Simulation summary

1. BiS3Cl3 [P-3]: DFT-r2SCAN shear modulus of elasticity 2 GPa, Young's modulus of elasticity 5 GPa
2. MgSe5Sn4 [R-3m, rhombohedral]: r2SCAN+rVV10 shear modulus of elasticity 31 GPa, Young's modulus of elasticity 78 GPa